Computed values

- zincblende AlN with 8.33% of the cations replaced by Ti and 8.33% of the anions by C, stress-free, one quasi-random Al44Ti4C4N44 cell: DFT-LDA (remark: not checked against measurements) energy relative to the wurtzite phase 46.5 meV per formula unit
- a free-standing (101) film of 6 cation layers cut from polar orthorhombic (Pca21) ZrO2, polar axis c, with 1 × (OH⁻ added on the positive face and H⁺ added on the negative face) per 37 Å² cell: r²SCAN on r²SCAN+rVV10 geometries (remark: not checked against measurements; the bare film is only metastable) energy of reaction of the pristine film with H2O, per charge pair formed on its faces (negative if exothermic) -2.834 eV
- gaseous Mo(C2H4)(CO), name: carbonyl(ethylene)molybdenum: G0W0@ωB97X-D3(BJ)//ωB97X-D3(BJ) (remark: not checked against measurements; a ground state's spin is unsure) IE of occupied level 13, numbered from the top with degenerate levels merged 19.0 eV, IE of occupied level 14, numbered from the top with degenerate levels merged 19.0 eV, IE of occupied level 15, numbered from the top with degenerate levels merged 19.1 eV, IE of occupied level 16, numbered from the top with degenerate levels merged 23.5 eV, IE of occupied level 17, numbered from the top with degenerate levels merged 35.1 eV
- amorphous In-Ga oxide (In:Ga = 1:2), In atom (bonded to 6 O; 3.92 Å from the defect) at interstitial H (charge +1; as a hydroxyl; nearest metals In at 2.5 Å, In at 2.5 Å, In at 2.7 Å, Ga at 2.7 Å and Ga at 2.7 Å): LAK on r²SCAN geometries (remark: such values missed their lab check, which had only other elements; a learned potential made the glass) ¹¹⁵In quadrupolar coupling constant C_Q 322 MHz
- aqueous conversion of [Ti(C2H3O2)2(OH)3]⁻ (distorted octahedral, singlet, ligand bound by 3 carboxyl O) to [TiO(C2H3O2)2(OH)]⁻ (octahedral, singlet, ligand bound by 4 carboxyl O), balanced by liquid water; ligand, in any protonation state: acetate: LC-ωPBE-D3(BJ)/SMD//B3LYP-D4 with no outer waters (remark: not checked against measurements) change in standard Gibbs free energy at 25 °C -10.6 kJ/mol
- N dangling bond back-bonded to two Si with F added, near the interface of Si3N4 with the polar faces of GaN, 2.7 Å into the amorphous Si3N4 from interface 1, the Ga face, (0001), of GaN against Si3N4: TASK (remark: one site in one model; shallow levels aren't counted; a lower structure may be missing; the passivant doesn't stay bonded at the defect; the defect moves or rebonds away from this site) charge state with minimum formation energy at the GaN VBM 0.00 e, stable charge state for the Fermi level at the GaN conduction band minimum -2 e
- TiCpCl3 adsorbed on Al-terminated Al3Ti(110) precovered with 7.1 CH3 per nm², 1.4 nm² cell: RPBE//rev-vdW-DF2 (remark: the same calculation in rev-vdW-DF2 missed its lab check on clean surfaces; an adsorbed state may be short-lived; the layer has a lower arrangement that the search missed; the layer is metastable; it binds differently on the clean surface) coverage-induced change in adsorption energy from the clean surface (positive if weaker) 0.26 eV
- moly disilicide (I4/mmm), Cl_i, most stable site, Cl next to 2 Mo and 6 Si: r2SCAN meta-GGA Cl vibrational energy ħω (lowest of three modes, frozen host lattice) 30 meV, energy quantum of the second-highest of the three localised chlorine vibrations with the host held fixed 46 meV, highest vibrational mode energy ħω of Cl (host atoms fixed) 63 meV